DFT results

## YVN2 in #194
HSE06 results
average volume per atom: 11 Å³ per atom

## TiAlC2 in P4/mmm
HSE06 results
lowest q = 0 optical phonon frequency ν_opt (minus sign if imaginary): 238.3 1/cm

## CaFe2Al3 in #123, shear strain of +2.25% between the [110] and [001] directions
r2SCAN+SOC results
net spin moment: 0.8 μB per atom

## Rb2AgAlCl6 in #225
PBEsol results
εs: 10

## TiRhCuGa in #216, -1.2% biaxial strain parallel to (111)
PBEsol results
remark: without LO-TO splitting
highest-frequency Γ mode without LO–TO splitting: 250 1/cm

## SrTe in #194, uniaxial [11-20] strain of +2.4%
PBEsol on HSE06 bands + SOC results
isotropic average of the electron mobility at T = 300 K: 49.76 cm²/Vs
μn (∥ stress, 300 K): 72.75 cm²/Vs
mean electron mobility transverse to the applied stress at 300 K: 38.27 cm²/Vs
Tr(μh)/3 at T = 300 K: 57.12 cm²/Vs
hole mobility along the stress direction at 300 K: 53.76 cm²/Vs
μp (⊥ stress, avg., 300 K): 58.81 cm²/Vs

## FrCsAg2Te2 in P-3m1
PBEsol results
θD^el: 153.3 K

## RuPt in #141
PET-OMat-S (machine-learned potential) results
average volume per atom: 15 Å³ per atom

## Co2AlSi in P4/mmm
PBEsol results
longitudinal wave speed cL in a polycrystal: 7.477 km/s
polycrystalline shear wave velocity: 4.157 km/s
θD^el: 624.0 K

## Zr3Sn in #59
r2SCAN+D3(BJ) results
E_f: -0.4 eV per atom

## AlSn3C3N in Pm
HSE06 results
theoretical band gap: 1.8 eV

## TiPdNiGa in #216, using the TiPdNiAl cell parameters
PBEsol results
density of states N(E) averaged over approximately EF ± 0.2 eV: 0.831 states/eV per atom
avg. Fermi velocity vF: 2.818 10⁵ m/s
largest single-site spin moment (m_max): 0.000 μB
unscreened plasma energy averaged over polarisation directions: 3.770 eV
direction-averaged ρλ: 10.51 10⁻¹⁶ Ω m²

## InNbO4 in #119
DD-r2SCANH results
theoretical lowest direct bandgap: 4.412 eV

## Pb3ZnSe2Te2 in R3m
OFR2 results
average volume per atom: 29 Å³ per atom

## SnGe3Se2Te2 in #160
r²SCAN results
electron effective mass m*: 0.29 m0

## TiNbAu in #129
PBEsol results
ρλ perpendicular to the c-axis: 7.394 10⁻¹⁶ Ω m²
(ρλ)_c: 16.28 10⁻¹⁶ Ω m²
Poisson's ratio νH in the Hill approximation: 0.348
longitudinal wave speed cL in a polycrystal: 4.663 km/s
polycrystalline shear wave velocity: 2.254 km/s
θD^el: 294.7 K

## MoPtAl2 in #123
AM05+SOC results
density of states N(E) averaged over approximately EF ± 0.2 eV: 0.675 states/eV per atom
avg. Fermi velocity vF: 3.476 10⁵ m/s

## NbZr3Ga2 in #42
HSE06 results
theoretical band gap: 0.0 eV

## ScNb2B4 in #71
PBEsol results
K0: 249 GPa

## Hf5TiS6 in #189, +1% biaxial strain parallel to (0001)
LDA results
density of states N(E) averaged over approximately EF ± 0.4 eV: 0.165 states/eV per atom
elastic strain energy: 2.551 meV/atom
average in-plane stress (tensile positive): 2.692 GPa

## MgCdPd3Si in #160
BEEF-vdW results
theoretical band gap: 0.0 eV

## RuSi in #62, using the NiSi cell parameters
TPSS results
density of states N(E) averaged over approximately EF ± 0.2 eV: 0.649 states/eV per atom

## Mn2InGa in P4/mmm
r²SCAN results
remark: without LO-TO splitting
highest-frequency Γ mode without LO–TO splitting: 210 1/cm

## ZnCd2HgS4 in #111
LDA results
E_f: -0.7 eV per atom

## Al6As5Sb in C222, at 3 GPa
B3LYP results
theoretical band gap: 2.4 eV

## Y2ZnIn in Fm-3m
CHGNet 0.3.0 (machine-learned potential) results
lowest q = 0 optical phonon frequency ν_opt (minus sign if imaginary): 56.28 1/cm

## PbSbO2Br in P21/m
LDA results
E_f: -1.3 eV per atom

## Ba2LaFeO6 in #225, using the Ba2ScFeO6 cell parameters
LC-ωPBE results
net spin moment: 0.3 μB per atom

## K2NiF4-type Ca2SiO4
HSE06 results
remark: without LO-TO splitting
highest-frequency Γ mode without LO–TO splitting: 741 1/cm

## TiPd2 in #139, uniaxial [100] strain of +1%
HSE06 results
density of states N(E) averaged over approximately EF ± 0.2 eV: 0.410 states/eV per atom
avg. Fermi velocity vF: 4.267 10⁵ m/s
σ (uniaxial, tension positive): -2.380 GPa

## InGa6P7 in #44
r²SCAN results
longitudinal wave speed cL in a polycrystal: 6.050 km/s
polycrystalline shear wave velocity: 3.545 km/s
θD^el: 424.3 K

## Hf3Si2 in P4/mbm
WC results
density of states N(E) averaged over approximately EF ± 0.2 eV: 0.719 states/eV per atom